zinc-blende ZnO, Pd-on-Zn substitution, 1 out of 16
functional: PBEsol+U
net spin moment of the cell: 2.031 μB
largest spin moment on one atom: 1.087 μB

silver(III) oxide (Ag2O3) in Fdd2, Ge-on-Ag substitution, 1 out of 12
functional: mBEEF
calculated widest gap near the Fermi level: 0.661 eV
calculated gap between filled and empty levels: 0.000 eV

wurtzite InAs in P63mc
functional: GFN1-xTB (tight binding)
shear modulus (Hill average): 13.62 GPa
Young's modulus (Hill average): 37.66 GPa
elastic constant C11: 71.33 GPa
elastic constant C12: 46.87 GPa
elastic constant C13: 38.00 GPa
elastic constant C33: 91.07 GPa
expt.: InAs (F-43m): shear modulus 28 GPa, Young's modulus 76 GPa (polycrystal)

Ta4Nb4HfTiC10 in P2/m
functional: r2SCAN
density: 10.66 g/cm³
mean distance to the nearest neighbour: 2.221 Å
lattice constant a: 5.488 Å
lattice constant b: 3.166 Å
lattice constant c: 13.05 Å
β of the conventional cell: 98.12 °

IrAl5 in I4/mcm, neutral Kr interstitial, 24-atom cell, Ir-rich
functional: r2SCAN+SOC
formation energy: 6.6 eV

SrPtSn3 in Fmm2
functional: PBEsol
density of states within about 0.4 eV of the Fermi level: 0.350 states/eV per atom
shear modulus (Hill average): 18.24 GPa
Young's modulus (Hill average): 50.39 GPa
Poisson's ratio (Hill average): 0.381
longitudinal speed of sound in a polycrystal: 3.400 km/s
transverse speed of sound in a polycrystal: 1.489 km/s

diniobium carbide (Nb2C) in Pnnm
functional: r2SCAN
volume: 14 Å³/atom

(010) Sc2Ru3Al surface in Cmmm, film thickness 19.7 Å
functional: r2SCAN
mean distance to the nearest neighbour: 2.653 Å
distance between the film's outermost nuclei: 17.62 Å
shortest distance between two atoms: 2.601 Å

(110) ScAg2Zn surface in P4mm, film thickness 4.7 Å
functional: r2SCAN
density of states within about 0.2 eV of the Fermi level: 0.807 states/eV per atom

(110) TiRuFeGe surface in F-43m, film thickness 6.2 Å
functional: r2SCAN
remark: doubtful
work function: 4.5 eV

La5YAs6 in C2/m, neutral Y interstitial, 36-atom cell
functional: AM05
density of states within about 0.4 eV of the Fermi level: 0.257 states/eV per atom

aluminum arsenide (AlAs)
functional: M08-SO
calculated widest gap near the Fermi level: 4.164 eV
calculated gap between filled and empty levels: 4.164 eV
expt.: band gap 2.17 eV (indirect, approximate)

(10-10) Ti2AlN surface in P6_3/mmc, film thickness 10.3 Å
functional: PBEsol
density of states within about 0.2 eV of the Fermi level: 0.746 states/eV per atom

(11-20) CsLiZrF6 surface in P312, film thickness 5.5 Å
functional: PBEsol
surface energy: 0.2 J/m2

Mn3CuO4 in Fmmm
functional: PBEsol
volume: 11 Å³/atom

Ca3Ag2 in P4/mbm, (100) surface, 12.0 Å film
functional: HSE12s+SOC
work function: 2.9 eV

yttrium tetraboride (YB4) in P4/mbm, S-on-B substitution (site 2 of 3), with 6.25% sulfur
functional: mBEEF
density of states within about 0.4 eV of the Fermi level: 0.155 states/eV per atom

SrTe3 in P-42_1m
functional: r2SCAN
lowest optical phonon at the zone centre (negative if imaginary): 31.86 cm⁻¹

Mg4Ag5Sn in P4/mmm
functional: r2SCAN
calculated band gap: 0.0 eV

MgGa2Al2 in I4/mmm, neutral Al on the Mg site, 45-atom supercell, elemental reference states
functional: HSE06
remark: doubtful: it includes the strain energy of another functional's geometry
formation energy: 1.0 eV

GaGeSb in P-3m1, neutral Sb on the Ge site, 24-atom supercell, elemental reference states
functional: r2SCAN
remark: doubtful: it includes the strain energy of another functional's geometry
formation energy: 0.6 eV

In2AlBSb4 in Cm, (010) surface, 4.3 Å film
functional: r2SCAN
calculated smallest direct gap: 1.493 eV

(100) TiVAs surface in P4/nmm, film thickness 5.3 Å
functional: PET-MAD-S 1.6 (machine-learned potential)
surface energy: 2.3 J/m2

In2PSb in Ima2, neutral In vacancy (next to 1 P and 3 Sb), 32-atom cell
functional: PBEsol
calculated gap between filled and empty levels: 0.000 eV